Relaxed structures from a DFT study of a vacancy of Se beside a vacancy of Se in the same plane in free-standing monolayer 2H-MoSe2

They can include metastable forms and reference structures, such as a clean host or a free molecule. Learned potentials proposed many of the starting structures, and made any amorphous part.

A slab (Mo36Se70, charge +1, net moment 1 μB), relaxed in HSE06:
106
Lattice="19.6876 0 0 -9.8438 17.05 0 0 0 19" pbc="T T F"
Se -0.023 1.852 7.716
Se -1.69 4.741 7.711
Se 3.287 1.911 7.826
Se 16.457 1.926 7.826
Se 1.634 4.734 7.792
Se -3.32 7.577 7.849
Se 0.016 7.578 7.825
Se -8.224 16.072 7.849
Se 6.568 1.913 7.937
Se 13.155 1.918 7.943
Se 14.761 4.764 7.877
Se 13.103 7.58 7.944
Se -4.936 10.422 7.925
Se -1.637 10.432 7.902
Se 1.658 10.417 7.936
Se 9.833 13.244 7.944
Se -6.569 13.25 7.926
Se -3.275 13.267 7.922
Se 0.02 13.273 7.938
Se -4.911 16.103 7.903
Se -1.622 16.117 7.938
Se 4.957 16.119 7.944
Se 8.224 16.087 7.878
Se 9.856 1.913 7.963
Se 8.189 4.749 7.981
Se 11.478 4.749 7.965
Se 4.893 4.754 7.957
Se 3.282 7.547 7.956
Se 6.549 7.572 7.988
Se 9.825 7.576 7.983
Se 4.924 10.403 7.981
Se 8.191 10.407 7.983
Se 11.468 10.412 7.96
Se 3.303 13.265 7.963
Se 6.569 13.252 7.965
Se 1.667 16.12 7.954
Mo -1.536 2.909 9.349
Mo 1.534 2.8 9.378
Mo -0.093 5.615 9.376
Mo 3.237 0.023 9.498
Mo 0.02 0.055 9.454
Mo 16.491 0.062 9.539
Mo 14.859 2.886 9.539
Mo -3.222 5.672 9.452
Mo -1.644 8.479 9.497
Mo 6.555 0.01 9.571
Mo 9.86 0.011 9.6
Mo 13.17 0.028 9.593
Mo 4.878 2.838 9.563
Mo 8.196 2.846 9.612
Mo 11.514 2.856 9.607
Mo 3.188 5.632 9.582
Mo 6.529 5.676 9.631
Mo 9.841 5.684 9.631
Mo 13.152 5.688 9.591
Mo -4.917 8.515 9.565
Mo 1.614 8.491 9.562
Mo 4.898 8.502 9.631
Mo 8.19 8.519 9.641
Mo 11.482 8.523 9.617
Mo -3.281 11.36 9.564
Mo 0.003 11.358 9.57
Mo 3.28 11.361 9.612
Mo 6.561 11.366 9.631
Mo 9.84 11.368 9.617
Mo 13.123 11.367 9.59
Mo -8.21 14.22 9.566
Mo -4.929 14.214 9.564
Mo -1.636 14.213 9.579
Mo 1.657 14.219 9.6
Mo 4.948 14.229 9.607
Mo 8.219 14.231 9.592
Se 3.13 1.912 11.123
Se 16.657 2.042 11.116
Se 1.303 4.545 11.118
Se -0.063 7.44 11.122
Se 6.519 1.891 11.23
Se 13.218 1.935 11.221
Se 4.836 4.704 11.239
Se 14.894 4.754 11.178
Se -3.229 7.507 11.156
Se 3.209 7.523 11.239
Se 13.153 7.578 11.244
Se -4.906 10.409 11.223
Se -1.641 10.365 11.186
Se 1.615 10.385 11.23
Se -6.565 13.282 11.224
Se -3.286 13.26 11.216
Se 0 13.254 11.23
Se 9.856 13.287 11.245
Se -4.971 16.132 11.187
Se -1.648 16.109 11.23
Se 1.673 16.123 11.244
Se -8.239 16.184 11.159
Se 5.003 16.166 11.221
Se 8.281 16.207 11.179
Se 9.86 1.901 11.254
Se 8.186 4.727 11.275
Se 11.519 4.741 11.26
Se 6.535 7.564 11.289
Se 9.847 7.576 11.282
Se 4.904 10.411 11.275
Se 8.202 10.425 11.283
Se 11.495 10.427 11.26
Se 3.294 13.274 11.254
Se 6.582 13.291 11.261

A slab (Mo36Se70, charge +2), relaxed in HSE06:
106
Lattice="19.6876 0 0 -9.8438 17.05 0 0 0 19" pbc="T T F"
Se -0.03 1.864 7.683
Se -1.682 4.724 7.683
Se 16.45 1.919 7.83
Se 1.621 4.724 7.8
Se 3.282 1.907 7.851
Se 14.774 4.765 7.903
Se -3.313 7.562 7.876
Se 0.011 7.572 7.851
Se -1.63 10.432 7.922
Se -3.278 13.263 7.949
Se -8.233 16.083 7.876
Se -4.906 16.105 7.922
Se 8.232 16.096 7.902
Se 6.563 1.908 7.961
Se 9.856 1.916 7.99
Se 13.156 1.91 7.959
Se 8.195 4.743 8.009
Se 11.479 4.742 7.99
Se 4.894 4.753 7.973
Se 3.282 7.545 7.973
Se 6.546 7.568 8.014
Se 9.829 7.579 8.013
Se 13.112 7.573 7.967
Se -4.934 10.421 7.953
Se 1.653 10.413 7.961
Se 4.923 10.409 8.009
Se 8.197 10.406 8.013
Se 11.465 10.408 7.989
Se -6.567 13.25 7.953
Se 0.02 13.276 7.967
Se 3.306 13.261 7.99
Se 6.565 13.253 7.989
Se 9.833 13.253 7.967
Se -1.617 16.113 7.967
Se 1.663 16.115 7.984
Se 4.951 16.121 7.96
Mo -1.527 2.906 9.334
Mo 1.5 2.792 9.385
Mo -0.113 5.586 9.384
Mo 3.239 0.013 9.518
Mo 0.016 0.115 9.467
Mo 16.49 0.059 9.55
Mo 14.859 2.885 9.55
Mo -3.174 5.641 9.467
Mo -1.651 8.481 9.518
Mo 6.559 0.005 9.6
Mo 9.859 0.019 9.631
Mo 13.168 0.025 9.62
Mo 4.877 2.847 9.584
Mo 8.189 2.837 9.642
Mo 11.525 2.848 9.634
Mo 3.18 5.625 9.59
Mo 13.15 5.684 9.615
Mo -4.912 8.513 9.591
Mo 1.622 8.483 9.583
Mo 11.496 8.517 9.648
Mo -3.271 11.354 9.592
Mo 0.003 11.361 9.6
Mo 3.27 11.357 9.642
Mo 9.842 11.381 9.648
Mo 13.116 11.362 9.619
Mo -8.209 14.223 9.591
Mo -4.928 14.223 9.592
Mo -1.642 14.207 9.61
Mo 1.664 14.212 9.631
Mo 4.948 14.24 9.634
Mo 8.216 14.23 9.614
Mo 6.531 5.669 9.656
Mo 9.847 5.688 9.66
Mo 4.894 8.504 9.656
Mo 8.185 8.514 9.671
Mo 6.568 11.366 9.66
Se 3.103 1.911 11.135
Se 16.678 2.051 11.126
Se 1.308 4.544 11.131
Se -0.075 7.414 11.135
Se 13.235 1.933 11.248
Se 14.922 4.748 11.198
Se -3.216 7.482 11.179
Se -1.635 10.358 11.216
Se -3.293 13.254 11.248
Se -4.972 16.138 11.217
Se -8.253 16.207 11.178
Se 5.01 16.178 11.248
Se 8.292 16.232 11.198
Se 6.503 1.891 11.261
Se 9.863 1.908 11.286
Se 4.823 4.707 11.266
Se 8.189 4.723 11.304
Se 11.527 4.734 11.291
Se 3.206 7.507 11.266
Se 6.527 7.557 11.317
Se 9.85 7.578 11.314
Se 13.167 7.566 11.277
Se -4.902 10.405 11.252
Se 1.608 10.37 11.261
Se 4.903 10.413 11.303
Se 8.207 10.425 11.314
Se 11.493 10.424 11.293
Se -6.565 13.286 11.252
Se 0.001 13.255 11.262
Se 3.302 13.271 11.286
Se 6.582 13.298 11.291
Se 9.854 13.304 11.277
Se -1.646 16.107 11.262
Se 1.674 16.121 11.274

A slab (Mo36Se70, charge +1, net moment 1 μB), relaxed in rev-vdW-DF2:
106
Lattice="19.8217 0 0 -9.9108 17.1661 0 0 0 19" pbc="T T F"
Se -0.027 1.878 7.663
Se -1.691 4.762 7.658
Se 3.303 1.921 7.837
Se 16.56 1.933 7.811
Se 1.634 4.759 7.793
Se 0.011 7.623 7.835
Se 6.609 1.923 7.947
Se 13.241 1.924 7.943
Se 14.872 4.793 7.878
Se -3.331 7.619 7.855
Se 13.199 7.627 7.948
Se -4.966 10.492 7.934
Se -1.644 10.504 7.907
Se 1.666 10.484 7.946
Se -6.612 13.342 7.934
Se 9.901 13.339 7.949
Se -3.298 13.355 7.933
Se 0.02 13.364 7.95
Se -8.281 16.193 7.855
Se -4.941 16.213 7.908
Se -1.631 16.224 7.95
Se 4.984 16.227 7.944
Se 8.284 16.204 7.88
Se 9.922 1.926 7.974
Se 4.928 4.782 7.959
Se 8.247 4.776 7.992
Se 11.557 4.775 7.97
Se 3.302 7.599 7.959
Se 6.592 7.62 7.998
Se 9.895 7.627 7.993
Se 4.956 10.477 7.992
Se 8.249 10.477 7.994
Se 11.547 10.481 7.97
Se 6.611 13.343 7.971
Se 3.325 13.352 7.974
Se 1.675 16.226 7.966
Mo -1.539 2.931 9.337
Mo 1.51 2.809 9.396
Mo -0.118 5.626 9.393
Mo 3.262 0.018 9.523
Mo 0.018 0.109 9.463
Mo -3.198 5.68 9.461
Mo -1.656 8.539 9.522
Mo 6.601 0.007 9.605
Mo 9.926 0.013 9.635
Mo 13.258 0.025 9.622
Mo 16.601 0.065 9.551
Mo 4.908 2.86 9.591
Mo 8.249 2.859 9.647
Mo 11.598 2.869 9.637
Mo 14.962 2.9 9.551
Mo 3.204 5.666 9.599
Mo 13.245 5.721 9.614
Mo 1.627 8.543 9.59
Mo -4.943 8.568 9.591
Mo 11.568 8.577 9.648
Mo -3.298 11.434 9.596
Mo 0.003 11.435 9.604
Mo 3.297 11.436 9.647
Mo 13.211 11.442 9.622
Mo 9.909 11.451 9.649
Mo -8.266 14.323 9.592
Mo -4.961 14.315 9.597
Mo -1.65 14.306 9.614
Mo 1.671 14.312 9.635
Mo 4.981 14.332 9.638
Mo 8.273 14.332 9.615
Mo 6.573 5.709 9.662
Mo 9.913 5.722 9.663
Mo 4.926 8.56 9.661
Mo 8.244 8.575 9.674
Mo 6.608 11.446 9.663
Se 16.798 2.07 11.149
Se 3.123 1.925 11.166
Se 1.319 4.578 11.157
Se 15.024 4.78 11.217
Se -3.238 7.53 11.199
Se -0.076 7.465 11.165
Se -1.65 10.428 11.241
Se -5.008 16.245 11.242
Se -8.312 16.318 11.202
Se 8.348 16.343 11.218
Se 6.551 1.905 11.287
Se 9.93 1.917 11.31
Se 13.323 1.949 11.27
Se 4.858 4.737 11.293
Se 8.243 4.757 11.329
Se 11.608 4.769 11.313
Se 3.227 7.562 11.293
Se 6.575 7.611 11.342
Se 9.918 7.628 11.337
Se 13.254 7.619 11.295
Se 1.621 10.443 11.286
Se -4.936 10.472 11.276
Se 4.938 10.482 11.329
Se 8.261 10.497 11.337
Se 11.573 10.496 11.315
Se -3.312 13.346 11.273
Se 0.001 13.343 11.287
Se -6.613 13.377 11.277
Se 3.322 13.364 11.31
Se 6.63 13.39 11.314
Se 9.921 13.39 11.296
Se -1.659 16.217 11.287
Se 1.687 16.233 11.299
Se 5.046 16.287 11.27
